Simulation summary

At the r²SCAN+rVV10 level, a barium-for-indium substitution (Ba(In)) in indium antimonide (InSb) shows a shortest Ba–Sb separation, defect charge +1 of 3.25 angstrom and a distance of the Ba atom from the lattice site, charge +1 of 1.55 angstrom.